Simulation summary

According to r2SCAN, La4Rh3Pt [Pmm2] has a La 5d orbital occupancy per atom of 2.1, a La 5d-band center vs. E_F (occupied states) of -2.32 eV, a La 4f orbital occupancy per atom of 0.2, a La 4f-band center vs. E_F (occupied states) of -1.93 eV, a Rh 4d orbital occupancy per atom of 8.4 and a Rh 4d-band center vs. E_F (occupied states) of -2.14 eV.
According to r2SCAN, Mg2Ru2As [P4/mbm] has a first-neighbor distance r(Ru–As) of 2.37 Å and a first-neighbor distance r(Mg–Ru) of 2.73 Å.
According to r²SCAN+rVV10, Cs2LaGdS4 [P-3m1] has an ab-plane hole mass of 1.9 m_e and a hole eff. mass (c direction) of 14 m_e.
At the r2SCAN level, CaTaNi10 [Pmmm] shows a mean Bader effective charge Q_B of Ca of 1.35 e, a mean Bader effective charge Q_B of Ta of 1.50 e and a mean Bader effective charge Q_B of Ni of -0.28 e.
According to r2SCAN, La2MgGa6 [P-3m1] has a g(E_F) of 0.30 per eV per atom.
At the r2SCAN level, AgSiBO4 [I-4] shows a ΔE_f of -2.2 eV per atom.
According to r²SCAN+U, Cs4Np3Si4O17 [C2/m] has a spin contribution to the total magnetic moment with SOC of 2.80 μB per formula unit.
At the r2SCAN level, Sc5NiCu4 [P4/mmm] shows a ΔE_f of -0.3 eV per atom.